First-principles data

the reaction RuHF4* + H* → RuF4* + H2* on Ru(0001) by rev-vdW-DF2 (remark: the saddle has no imaginary mode on a rigid slab) => Ru-H bond length in the transition state (breaking bond) 2.59 Å, hydrogen–hydrogen distance in the transition state (bond being made) 0.93 Å, net adsorbate charge at the transition state from Bader analysis -1.17 e, E_ZPE(TS) − E_ZPE(IS) -0.02 eV